[LDA] MgCd2S2Te (P3m1) (remark: doubtful: the gap is so narrow that the bands may be crossed or inverted): calculated lowest direct band-gap energy E_dir = 0.033 eV
[PBEsol] BaCu2Si (P63/mmc): lowest zone-center optical phonon frequency (negative if imaginary) = 40.56 cm-1
[r2SCAN] SrAuAs (P-6m2): unit-cell parameter a = 4.451 Å, c-axis lattice parameter = 4.376 Å, density = 7.950 g/cm³, average nearest-neighbor distance ⟨dNN⟩ = 2.838 Å, minimum atomic pair distance r_min = 2.570 Å
[r2SCAN] TiMnO4(001) (P2/c), 4.9 Å film (remark: not the ground state): maximum spin magnetic moment on a single atom = 2.523 Bohr magnetons
[SG4] W4IrRh3Ni16 (P-43m) (remark: doubtful: it includes the strain energy of another functional's geometry): mixing enthalpy with respect to F-43m WRhNi4 and F-43m WIrNi4 = 0.394 meV/atom
[vdW-DF2] Y5Ge3 (P63/mcm), Pd substituting for Ge, 1 in 12: DOS near EF (about ±0.4 eV) = 0.715 states/eV per atom
[r2SCAN] Y3RhPd2Sn3 (P31m), Bi substituting for Sn, 1 in 9: DOS near EF (about ±0.4 eV) = 0.442 states/eV per atom
[HSE06] Pb2Sn2S3Se (P4mm), S_Se[0] defect, 32-atom cell (remark: doubtful: the cells may differ in a second way, such as a distortion that only some of them made, so their differences needn't come from the stated change): calculated maximum gap around the Fermi energy = 0.762 eV